Simulation summary

1. NbIr3(100)/CdO(100) interface: r2SCAN+rVV10 (remark: this method failed a lab check: work of separation) work of separation 2.40 J/m²
2. InGaP2(112) [zincblende (110)]/CdSnP2(110) heterostructure, lattice match 3: HSE06 hybrid DFT (remark: not checked against measurements) valence offset (film less substrate) -0.08 eV, conduction offset (film less substrate) 0.52 eV
3. AuSn/diamond(111) contact: r2SCAN meta-GGA interface energy 3.85 J/m²
4. NbH2/AlN(0001) contact: r2SCAN with HSE06 band edges (remark: this method failed its lab check) electron barrier 1.19 eV, hole barrier 4.42 eV